Calculated properties

r2SCAN predicts that zinc in place of an hafnium atom in amorphous Hf41Si11N48 (mean of the per-site values) (remark: not checked against measurements; a learned potential made the glass; some hops differ from the host atom's; only 2 sites gave a value; sites were chosen for an easy hop of the host's atom) has an attractive interaction energy with a neighbouring Hf vacancy (negative if repulsive) of -0.58 eV and a vacancy-assisted diffusion activation energy measured from the Hf self-diffusion value (difference of migration barriers, less the binding to the vacancy) of -1.28 eV.